Formula & Space group & Theory & Result \\
\hline
tetragonal V7SbO20 & #85 & r2SCAN+rVV10 & minimum optical vibrational frequency 54 cm⁻¹; highest Γ-point phonon frequency including LO–TO splitting 1047 cm⁻¹ \\
cubic Sr4Al7Ge16 & #218 & DFT (r2SCAN) & minimum optical vibrational frequency 27 cm⁻¹; highest Γ-point phonon frequency without LO–TO splitting 360 cm⁻¹; frequency of Sr vibrating in phase with its periodic images 58 cm⁻¹ \\
rhombohedral BaNi3P7 & #160 & DFT (r2SCAN) & minimum optical vibrational frequency 14 cm⁻¹; highest Γ-point phonon frequency without LO–TO splitting 505 cm⁻¹; frequency of Ba vibrating in phase with its periodic images 23 cm⁻¹ \\
rhombohedral cesium germanium iodide & - & r2SCAN+rVV10 & minimum optical vibrational frequency 32 cm⁻¹; highest Γ-point phonon frequency including LO–TO splitting 169 cm⁻¹; frequency of Cs vibrating in phase with its periodic images 34 cm⁻¹ \\
rhombohedral PbGeTe2 & #160 & r2SCAN+rVV10 & minimum optical vibrational frequency 38 cm⁻¹; highest Γ-point phonon frequency including LO–TO splitting 154 cm⁻¹ \\
Bi2VTe4 & R-3m & r2SCAN+rVV10 & minimum optical vibrational frequency 28 cm⁻¹ \\
MgFeP2O7 & P-1 & r2SCAN+U & minimum optical vibrational frequency 78 cm⁻¹ \\
Ag2Sn2Te3 & R-3m & r2SCAN+rVV10 & minimum optical vibrational frequency 34 cm⁻¹; highest Γ-point phonon frequency including LO–TO splitting 143 cm⁻¹ \\
triclinic ordered La2NiZr0.5Ti0.5O6 & #2 & r2SCAN+U & minimum optical vibrational frequency 82 cm⁻¹ \\
tetragonal FeNbO4 (iron(III) niobate) & #113 & r2SCAN+U & minimum optical vibrational frequency 81 cm⁻¹ \\
monoclinic Ga4NbO8 & #12 & DFT (r2SCAN) & minimum optical vibrational frequency 100 cm⁻¹ \\
triclinic Al19CrO30 & #1 & r2SCAN+U & minimum optical vibrational frequency 100 cm⁻¹ \\
TaVO5 & P4/n & r2SCAN+U+rVV10 & minimum optical vibrational frequency 72 cm⁻¹; highest Γ-point phonon frequency including LO–TO splitting 1027 cm⁻¹; wavenumber span over which the real part of the dielectric function ε1 is negative, within 770 to 1250 cm⁻¹ 95 cm⁻¹ \\
YVO4 & I41/amd & DFT (r2SCAN) & minimum optical vibrational frequency 93 cm⁻¹; wavenumber span over which the real part of the dielectric function ε1 is negative, within 770 to 1250 cm⁻¹ 119 cm⁻¹ \\
rhombohedral PbSnTe2 & #166 & r2SCAN+rVV10 & minimum optical vibrational frequency 16 cm⁻¹; highest Γ-point phonon frequency including LO–TO splitting 126 cm⁻¹ \\
SrNi9 & P-1 & DFT (r2SCAN) & minimum optical vibrational frequency 16 cm⁻¹; highest Γ-point phonon frequency without LO–TO splitting 302 cm⁻¹; frequency of Sr vibrating in phase with its periodic images 70 cm⁻¹ \\
Sc6IrO12 & R-3 & DFT (r2SCAN) & minimum optical vibrational frequency 144 cm⁻¹ \\
cubic Gd2W3O12 (gadolinium tungstate) & #198 & DFT (r2SCAN) & minimum optical vibrational frequency 31 cm⁻¹ \\
monoclinic Cu2SiF8 & #12 & r2SCAN+U+rVV10 & minimum optical vibrational frequency 83 cm⁻¹ \\
tetragonal CuBe4O5 & #131 & r2SCAN+U & minimum optical vibrational frequency 85 cm⁻¹ \\
maricite-type sodium iron phosphate & - & r2SCAN+U & minimum optical vibrational frequency 85 cm⁻¹ \\
rhombohedral BaPr5P4 & #166 & r2SCAN+rVV10 & minimum optical vibrational frequency -18 cm⁻¹; highest Γ-point phonon frequency without LO–TO splitting 293 cm⁻¹ \\
Be19CrO20 & P-4m2 & r2SCAN+U & minimum optical vibrational frequency 30 cm⁻¹ \\
tetragonal FeB2O4 & #122 & r2SCAN+U & minimum optical vibrational frequency 46 cm⁻¹ \\